MoO(PO4) (space group P4/n) | hybrid DFT (HSE06) | theoretical band gap 2.59 eV
C6H8Cl2N4S2 (space group P21/c, no. 14) | hybrid DFT (HSE06) | theoretical band gap 3.51 eV
TaRbOBr2Cl2 (space group C2, no. 5) | hybrid DFT (HSE06) | theoretical band gap 3.38 eV
CaNTe (space group P21/c) | hybrid DFT (HSE06) | theoretical band gap 2.38 eV
Zn2Cd2NaAs3 (space group R-3m, no. 166) | hybrid DFT (HSE06) | theoretical band gap 0.43 eV
Nd2TeO6 (space group P212121, no. 19) | hybrid DFT (HSE06) (remark: 4f levels left out) | theoretical band gap 5.05 eV
SnUSe3 (space group P21/m, no. 11) | hybrid DFT (HSE06) | theoretical band gap 1.05 eV
NpCaBr6 (space group C2/m, no. 12) | hybrid DFT (HSE06) | theoretical band gap 2.94 eV
BiPb2SbO8 (space group Cmmm, no. 65) | hybrid DFT (HSE06) | theoretical band gap 0.94 eV
ordered TiGa0.25Al0.75 (space group Pmmm, no. 47) | DFT (r2SCAN) | theoretical band gap 0.00 eV
MnZn2Tl3F9 (space group P-3m1, no. 164) | hybrid DFT (HSE06) | theoretical band gap 4.61 eV
AgZnRuF6 (space group P-31c) | DFT (r2SCAN) | theoretical band gap 0.81 eV
Au7Cu2 (space group P-62m, no. 189) | DFT (r2SCAN) | theoretical band gap 0.00 eV
WK3Cl2F6 (space group P-3m1, no. 164) | hybrid DFT (HSE06) | theoretical band gap 2.21 eV
RhRaF5 (space group Immm, no. 71) | hybrid DFT (HSE06) | theoretical band gap 2.29 eV
AcSr2KS4 (space group P2/m, no. 10) | r²SCAN+rVV10 | theoretical band gap 2.12 eV
Ga8Zn3La3 (space group C2/m, no. 12) | DFT (r2SCAN) | theoretical band gap 0.00 eV
Cs3Cu2NpCl9 (space group C2/m) | r²SCAN+rVV10 | theoretical band gap 0.00 eV
PbK2O3 (space group P63/mcm, no. 193) | hybrid DFT (HSE06) | theoretical band gap 2.42 eV
In5Pd4Ni (space group P4/mmm, no. 123) | DFT (r2SCAN) | theoretical band gap 0.00 eV
Hg3Na2S4 (space group Pbca, no. 61) | hybrid DFT (HSE06) | theoretical band gap 2.21 eV
KAsP2O8 (space group R-3, no. 148) | hybrid DFT (HSE06) | theoretical band gap 5.50 eV
Ni4MgNa4O10 (space group P1, no. 1) | hybrid DFT (HSE06) | theoretical band gap 1.89 eV
PuH2Br6 (space group C2/c) | hybrid DFT (HSE06) | theoretical band gap 1.62 eV
CrBi4S7 (space group C2/m, no. 12) | DFT (r2SCAN) | theoretical band gap 0.00 eV
LaI2Br (space group Cmcm, no. 63) | hybrid DFT (HSE06) | theoretical band gap 3.19 eV
MnK4Cl6 (space group Im-3m, no. 229) | hybrid DFT (HSE06) | theoretical band gap 4.90 eV
C12H22F3OP (space group Cc) | hybrid DFT (HSE06) | theoretical band gap 5.11 eV
Y3Cu9Zn2 (space group Immm) | DFT (r2SCAN) | theoretical band gap 0.00 eV
AcIrZn (space group P63/mmc) | DFT (r2SCAN) | theoretical band gap 0.00 eV
RbK2LiPb4 (space group Cmcm) | DFT (r2SCAN) | theoretical band gap 0.40 eV
TeSeO4 (space group Cc, no. 9) | GW (G₀W₀@r²SCAN) | theoretical band gap 4.82 eV